DFT results

Crystal; Symmetry; Case; Theory; Remark; Result; experimental value
chalcopyrite CdGeAs2; I-42d; -; PBE+D3(BJ); doubtful: the k-points may have missed a band edge, or a crossing of bands; "calculated widest gap near the Fermi level 0.224 eV; calculated gap between filled and empty levels 0.224 eV"; band gap = 0.55 eV (chalcopyrite)
InGaAlN₃; P2₁, No. 4; (001) facet, 14.6 Å thick film; SCAN; -; electron affinity 4.2 eV; -
MnBi2Se2Te2; R3m; sheet, 1 layer; DFT-LDA; doubtful; ionization potential 4.7 eV; -
TiTaSi4; Amm2; (010) surface, 3.5 Å film; r2SCAN meta-GGA; -; "mean distance to the nearest neighbour 2.443 Å; distance between the film's outermost nuclei 3.497 Å; shortest distance between two atoms 2.331 Å"; -
InTe; R3m, No. 160; freestanding sheet, number of layers: 1; SCAN; -; ionization potential 5.7 eV; -
CrMnAs2; Pmc21; -; DFT-LDA; doubtful: it includes the strain energy of another functional's geometry; formation energy -0.3 eV/atom; -
NiGe; Pmmn, No. 59; (010) facet, 8.4 Å thick film; r2SCAN meta-GGA; -; density of states within about 0.2 eV of the Fermi level 0.336 states/eV per atom; -
AgInS2; P3m1; (11-20) surface, 4.1 Å film; GGA-PBEsol; -; surface energy 0.2 J/m2; -
LaBiO₂I₂; P4mm, No. 99; -; PBE+D3(BJ); -; electron effective mass 0.23 m_e; -
rock-salt GaN; Fm-3m; (001) surface, 6.3 Å film; GGA-PBEsol; -; surface energy 1.1 J/m2; -
B1 MgO; -; -; HSE06 hybrid DFT; -; "calculated widest gap near the Fermi level 6.202 eV; calculated gap between filled and empty levels 6.202 eV"; band gap = 7.77 eV
ζ′-Au₅Sn; -; -; GGA-PBE; doubtful; density of states within about 0.4 eV of the Fermi level 0.275 states/eV per atom; -
zinc blende ZnTe; -; (110) facet, 8.7 Å thick film; GGA-PBEsol; -; electron affinity 3.4 eV; ZnTe (zincblende, F-43m): electron affinity = 3.53 eV (300 K)
SiGe; R-3m; Ga substituting for Si, 1 in 14; MACE-MPA-0+D3(BJ) (machine-learned potential); -; substitution energy 0.2 eV; -
ordered In₀.₅Sc₀.₅N; Cm, No. 8; (010) facet, 3.5 Å thick film; r2SCAN+D3(BJ)-ATM; -; ionization potential 4.4 eV; -
TiIrSi₂; P2₁/m, No. 11; (001) facet, 12.0 Å thick film; GGA-PBEsol; -; density of states within about 0.2 eV of the Fermi level 0.583 states/eV per atom; -
Rb₄SrMgZn₂F₁₂; I4/mmm, No. 139; -; PET-MAD-S 1.6 (machine-learned potential); -; formation energy -3.2 eV/atom; -
ordered Sn₀.₅Ge₀.₅Se; Pmc2₁, No. 26; freestanding sheet, N = 3 layers; rVV10; -; cleavage energy 0.6 J/m2; -
Zn5S3SeTe; Imm2; neutral Se-on-S antisite (site 2 of 3), 30-atom cell; HSE06@PBE; -; "calculated widest gap near the Fermi level 1.998 eV; calculated gap between filled and empty levels 1.998 eV"; -
fluorite-type Al2Cu; Fm-3m; (110) surface, 12.2 Å film; GGA-PBEsol; -; work function 4.5 eV; -
ordered Al₀.₂₅In₀.₇₅N; Pm3̄m, No. 221; -; GGA-PBE; -; volume 12 Å³/atom; -
Sc₂AlGaO₆; R3, No. 146; -; GGA-PBE; -; "density 4.405 g/cm³; mean distance to the nearest neighbour 1.964 Å; lattice constant a 5.151 Å; lattice constant c 13.91 Å; mean distance from Al to its 6 nearest neighbours 1.954 Å; mean distance from Ga to its 6 nearest neighbours 2.041 Å"; -
Fe2PtPd; I4/mmm; (100) surface, 5.7 Å film; PET-OMat-S (machine-learned potential); -; surface energy 2.0 J/m2; -
AlGa₇Te₂Se₂S₄; -; freestanding sheet; r2SCAN meta-GGA; -; energy of mixing from Al4TeSeS2 and Ga4TeSeS2 as such sheets 4.559 meV/atom; -